First-principles data

ZrTiSi2 (Pmc21), -1% uniaxial strain along [001] / PBEsol / volume: 15.9 Å³ per atom
stishovite (SiO$_{2}$) (P4$_{2}$/mnm, no. 136) / PBEsol / energy relative to the P41212 structure: 60.60 meV/atom